Computed values

PF₄ [P1] by r²SCAN+D3(BJ) → electron band mass 1.17 m₀
V5Ir [Cmmm], +1.5% biaxial strain in the (100) plane by DFT (PBEsol) → average DOS within approximately ±0.2 eV of the Fermi level 0.836 states/eV per atom, total energy per atom referenced to zero strain 5.658 meV atom⁻¹, ⟨σ∥⟩ (tension positive) 4.521 GPa
AuMn₃N [P4̄m2] by DFT (PBEsol) → atomic volume 11.7 Å³ per atom
SnCd₂La₅ [I4/mcm] by r²SCAN+D3(BJ)-ATM+SOC → theoretical electronic band gap 0.00 eV